crystal; space group; method; result
LaCu3AlTc3O12; P2/c; r²SCAN+U; "largest local moment 1.54 μB; saturation magnetisation μ_0M_s 0.00 T; energy advantage of parallel spin alignment over the best alternative arrangement -174 meV per magnetic atom"
MoMnC; Fdd2; DFT-r2SCAN; ΔEf -0.09 eV per atom